Computed values

tetragonal B2IrLa2N2Rh [P-4m2, No. 115], (001) surface plane, 22.5 Å slab; optB88-vdW; density of states within about 0.2 eV of the Fermi level: 0.234 states/eV per atom
trigonal Ga2MnNi3 [P-3m1, No. 164], (10-10) surface plane, 14.0 Å slab; GGA-PBEsol; work function: 4.75 eV